{"compound": "Ru", "space_group": "P63/mmc", "system": "under a constant hydrostatic tension of 2 GPa, in shear on (0001) along [1-100], other stresses relaxed, stress and strain counted from the hydrostatic state", "method": "GGA-PBEsol", "shear force per unit deformed area at 17.5% shear strain [GPa]": 9.83}
{"compound": "titanium nitride", "space_group": "Fm-3m, cubic", "system": "in shear on (001) along [100], other stresses relaxed", "method": "RPBE", "shear force per unit deformed area at 1.4% shear strain [GPa]": 2.29, "shear force per unit deformed area at 3.5% shear strain [GPa]": 5.67, "shear force per unit deformed area at 7% shear strain [GPa]": 11.2, "shear force per unit deformed area at 10.5% shear strain [GPa]": 16.5, "shear force per unit deformed area at 14% shear strain [GPa]": 21.7, "shear force per unit deformed area at 17.5% shear strain [GPa]": 26.6}
{"compound": "alumina", "space_group": "R-3c, rhombohedral", "system": "corundum-type structure, in shear on (11-20) along [1-100], other stresses relaxed", "method": "RPBE", "shear force per unit deformed area at 1.4% shear strain [GPa]": 1.96, "shear force per unit deformed area at 3.5% shear strain [GPa]": 4.86, "shear force per unit deformed area at 7% shear strain [GPa]": 9.37, "shear force per unit deformed area at 10.5% shear strain [GPa]": 13.1, "shear force per unit deformed area at 12.2% shear strain [GPa]": 14.4, "shear force per unit deformed area at 14% shear strain [GPa]": 15.4}
{"compound": "aluminum", "space_group": "Fm-3m, cubic", "system": "in shear on (110) along [1-10], other stresses relaxed", "method": "GGA-PBEsol", "shear force per unit deformed area at 1.4% shear strain [GPa]": 0.39, "shear force per unit deformed area at 3.5% shear strain [GPa]": 0.98, "shear force per unit deformed area at 7% shear strain [GPa]": 1.98, "shear force per unit deformed area at 10.5% shear strain [GPa]": 2.93, "shear force per unit deformed area at 14% shear strain [GPa]": 3.84, "shear force per unit deformed area at 17.5% shear strain [GPa]": 4.81}
{"compound": "aluminum nitride", "space_group": "P6_3mc, hexagonal", "system": "ordered alloy with Ca substituting for 1 of 8 Al atoms, wurtzite structure, neutral Al7CaN8 cell of symmetry Cm, in shear on (10-10) along [-12-10], other stresses relaxed", "method": "GGA-PBEsol", "remark": "the cell distorts with no load, and only one orientation of that was followed", "shear force per unit deformed area at 1.4% shear strain [GPa]": 1.18, "shear force per unit deformed area at 3.5% shear strain [GPa]": 2.90, "shear force per unit deformed area at 7% shear strain [GPa]": 5.48, "shear force per unit deformed area at 10.5% shear strain [GPa]": 7.52, "shear force per unit deformed area at 14% shear strain [GPa]": 8.84}
{"compound": "calcium fluoride", "space_group": "Fm-3m, cubic", "system": "fluorite-type structure, in shear on (001) along [100], other stresses relaxed", "method": "GGA-PBEsol", "shear force per unit deformed area at 1.4% shear strain [GPa]": 0.45, "shear force per unit deformed area at 3.5% shear strain [GPa]": 1.14, "shear force per unit deformed area at 7% shear strain [GPa]": 2.29, "shear force per unit deformed area at 10.5% shear strain [GPa]": 3.44, "shear force per unit deformed area at 14% shear strain [GPa]": 4.57, "shear force per unit deformed area at 17.5% shear strain [GPa]": 5.67}
{"compound": "tantalum", "space_group": "Im-3m, cubic", "system": "under a constant hydrostatic pressure of 8 GPa, in shear on (112) along [-1-11], other stresses relaxed, stress and strain counted from the hydrostatic state", "method": "GGA-PBEsol", "shear force per unit deformed area at 1.4% shear strain [GPa]": 0.97, "shear force per unit deformed area at 3.5% shear strain [GPa]": 2.39, "shear force per unit deformed area at 7% shear strain [GPa]": 4.63, "shear force per unit deformed area at 10.5% shear strain [GPa]": 6.06, "shear force per unit deformed area at 14% shear strain [GPa]": 7.04}
{"compound": "gold", "space_group": "Fm-3m, cubic", "system": "in shear on (111) along [11-2], other stresses relaxed", "method": "r²SCAN", "remark": "so low a stress is rough, and there may be a later peak", "shear force per unit deformed area at 17.5% shear strain [GPa]": 0.36}
{"compound": "copper", "space_group": "Fm-3m, cubic", "system": "under a constant hydrostatic pressure of 4 GPa, in shear on (111) along [11-2], other stresses relaxed, stress and strain counted from the hydrostatic state", "method": "r²SCAN", "shear force per unit deformed area at 1.4% shear strain [GPa]": 0.53, "shear force per unit deformed area at 3.5% shear strain [GPa]": 1.21, "shear force per unit deformed area at 7% shear strain [GPa]": 2.02, "shear force per unit deformed area at 10.5% shear strain [GPa]": 2.43, "shear force per unit deformed area at 12.2% shear strain [GPa]": 2.50, "shear force per unit deformed area at 14% shear strain [GPa]": 2.50}
{"compound": "zinc oxide", "space_group": "P6_3mc, hexagonal", "system": "wurtzite structure, in shear on (0001) along [2-1-10], other stresses relaxed", "method": "GGA-PBEsol", "shear force per unit deformed area at 21% shear strain [GPa]": 6.30, "shear force per unit deformed area at 24.5% shear strain [GPa]": 6.75, "shear force per unit deformed area at 26.7% shear strain [GPa]": 6.82, "shear force per unit deformed area at 28% shear strain [GPa]": 6.81, "shear force per unit deformed area at 29.8% shear strain [GPa]": 6.66, "shear force per unit deformed area at 31.5% shear strain [GPa]": 6.33}
{"compound": "TaN", "space_group": "P-6m2", "system": "WC-type structure, under a constant hydrostatic pressure of 4 GPa, in shear on (0001) along [1-100], other stresses relaxed, stress and strain counted from the hydrostatic state", "method": "RPBE", "shear force per unit deformed area at 1.4% shear strain [GPa]": 3.26, "shear force per unit deformed area at 3.5% shear strain [GPa]": 8.09, "shear force per unit deformed area at 7% shear strain [GPa]": 15.7, "shear force per unit deformed area at 10.5% shear strain [GPa]": 22.1, "shear force per unit deformed area at 12.2% shear strain [GPa]": 24.5, "shear force per unit deformed area at 14% shear strain [GPa]": 25.9}
{"compound": "gallium nitride", "space_group": "P6_3mc, hexagonal", "system": "ordered alloy with Al substituting for 1 of 2 Ga atoms, wurtzite structure, neutral GaAlN2 cell of symmetry P3m1, Al fills whole (0001) planes, in shear on (10-10) along [-12-10], other stresses relaxed", "method": "RPBE", "shear force per unit deformed area at 21% shear strain [GPa]": 17.7, "shear force per unit deformed area at 24.5% shear strain [GPa]": 18.6, "shear force per unit deformed area at 26.3% shear strain [GPa]": 18.7, "shear force per unit deformed area at 28% shear strain [GPa]": 18.6, "shear force per unit deformed area at 29.8% shear strain [GPa]": 18.3, "shear force per unit deformed area at 31.5% shear strain [GPa]": 17.5}
{"compound": "gallium arsenide", "space_group": "F-43m, cubic", "system": "ordered alloy with Sb substituting for 1 of 8 As atoms, neutral Ga8As7Sb cell of symmetry F-43m, in shear on (111) along [11-2], other stresses relaxed", "method": "RPBE", "shear force per unit deformed area at 1.4% shear strain [GPa]": 0.42, "shear force per unit deformed area at 3.5% shear strain [GPa]": 1.03, "shear force per unit deformed area at 7% shear strain [GPa]": 1.94, "shear force per unit deformed area at 10.5% shear strain [GPa]": 2.74, "shear force per unit deformed area at 14% shear strain [GPa]": 3.39, "shear force per unit deformed area at 17.5% shear strain [GPa]": 3.92}
{"compound": "silicon carbide", "space_group": "P6_3mc, hexagonal", "system": "4H polytype, in shear on (10-11) along [-12-10], other stresses relaxed", "method": "GGA-PBEsol", "shear force per unit deformed area at 1.4% shear strain [GPa]": 2.64, "shear force per unit deformed area at 3.5% shear strain [GPa]": 6.56, "shear force per unit deformed area at 7% shear strain [GPa]": 12.9, "shear force per unit deformed area at 10.5% shear strain [GPa]": 18.7, "shear force per unit deformed area at 14% shear strain [GPa]": 24.0, "shear force per unit deformed area at 17.5% shear strain [GPa]": 28.3}
{"compound": "ruthenium aluminide", "space_group": "Pm-3m, cubic", "system": "in shear on (001) along [100], other stresses relaxed", "method": "GGA-PBEsol", "remark": "past the first instability in r2SCAN", "shear force per unit deformed area at 30.6% shear strain [GPa]": 23.1, "shear force per unit deformed area at 31.5% shear strain [GPa]": 22.1}
{"compound": "tungsten", "space_group": "Im-3m, cubic", "system": "in shear on (123) along [11-1], other stresses relaxed", "method": "r²SCAN", "shear force per unit deformed area at 1.4% shear strain [GPa]": 2.44, "shear force per unit deformed area at 3.5% shear strain [GPa]": 5.95, "shear force per unit deformed area at 7% shear strain [GPa]": 11.3, "shear force per unit deformed area at 10.5% shear strain [GPa]": 15.6, "shear force per unit deformed area at 14% shear strain [GPa]": 18.4, "shear force per unit deformed area at 17.5% shear strain [GPa]": 20.2}
{"compound": "tungsten disilicide", "space_group": "I4/mmm, tetragonal", "system": "C11b structure, in shear on (013) along [100], other stresses relaxed", "method": "RPBE", "shear force per unit deformed area at 18.8% shear strain [GPa]": 26.1, "shear force per unit deformed area at 21% shear strain [GPa]": 25.5, "shear force per unit deformed area at 24.5% shear strain [GPa]": 21.0}
{"compound": "germanium", "space_group": "Fd-3m, cubic", "system": "in shear on (111) along [-1-12], other stresses relaxed", "method": "RPBE", "shear force per unit deformed area at 21% shear strain [GPa]": 7.11}
{"compound": "molybdenum", "space_group": "Im-3m, cubic", "system": "in shear on (110) along [1-11], other stresses relaxed", "method": "r²SCAN", "shear force per unit deformed area at 1.4% shear strain [GPa]": 1.89, "shear force per unit deformed area at 3.5% shear strain [GPa]": 4.79, "shear force per unit deformed area at 7% shear strain [GPa]": 9.21, "shear force per unit deformed area at 10.5% shear strain [GPa]": 12.8, "shear force per unit deformed area at 14% shear strain [GPa]": 15.2, "shear force per unit deformed area at 17.5% shear strain [GPa]": 16.3}
{"compound": "MgO", "space_group": "Fm-3m", "system": "in shear on (001) along [110], other stresses relaxed", "method": "RPBE", "shear force per unit deformed area at 1.4% shear strain [GPa]": 1.93, "shear force per unit deformed area at 3.5% shear strain [GPa]": 4.80, "shear force per unit deformed area at 7% shear strain [GPa]": 9.39, "shear force per unit deformed area at 10.5% shear strain [GPa]": 13.5, "shear force per unit deformed area at 14% shear strain [GPa]": 16.9, "shear force per unit deformed area at 17.5% shear strain [GPa]": 19.4}
{"compound": "silicon", "space_group": "Fd-3m, cubic", "system": "ordered alloy with Te substituting for 1 of 16 Si atoms, neutral Si15Te cell of symmetry F-43m, in shear on (111) along [11-2], other stresses relaxed", "method": "r²SCAN", "shear force per unit deformed area at 38.5% shear strain [GPa]": 7.47, "shear force per unit deformed area at 42% shear strain [GPa]": 7.64, "shear force per unit deformed area at 45.5% shear strain [GPa]": 7.62}
{"compound": "MoSi2", "space_group": "I4/mmm", "system": "C11b structure, in shear on (110) along [1-11], other stresses relaxed", "method": "r²SCAN", "shear force per unit deformed area at 1.4% shear strain [GPa]": 2.73, "shear force per unit deformed area at 3.5% shear strain [GPa]": 6.76, "shear force per unit deformed area at 7% shear strain [GPa]": 13.2, "shear force per unit deformed area at 10.5% shear strain [GPa]": 19.0, "shear force per unit deformed area at 14% shear strain [GPa]": 23.9, "shear force per unit deformed area at 17.5% shear strain [GPa]": 27.6}
{"compound": "nickel", "space_group": "Fm-3m, cubic", "system": "in shear on (110) along [1-10], other stresses relaxed", "method": "r²SCAN", "shear force per unit deformed area at 19% shear strain [GPa]": 9.03, "shear force per unit deformed area at 21% shear strain [GPa]": 8.82, "shear force per unit deformed area at 24.5% shear strain [GPa]": 6.58}
{"compound": "Fe", "space_group": "Im-3m", "system": "in shear on (001) along [100], other stresses relaxed", "method": "RPBE", "remark": "functionals differ widely for this metal", "shear force per unit deformed area at 1.4% shear strain [GPa]": 1.19, "shear force per unit deformed area at 3.5% shear strain [GPa]": 2.91, "shear force per unit deformed area at 7% shear strain [GPa]": 6.13, "shear force per unit deformed area at 10.5% shear strain [GPa]": 9.57, "shear force per unit deformed area at 12.2% shear strain [GPa]": 10.9, "shear force per unit deformed area at 14% shear strain [GPa]": 12.0}